With r²SCAN, we obtain for an O vacancy with added 2 F near the interface of orthorhombic Hf0.5Zr0.5O2(100) on amorphous SiO2 (0.3 Å deep in the o-phase Hf0.5Zr0.5O2, relative to interface 1) (remark: one site in one model; the same calculation in HSE06 missed its lab check) a CTL (+1/0) relative to the o-Hf0.5Zr0.5O2 VBM of 0.46 eV.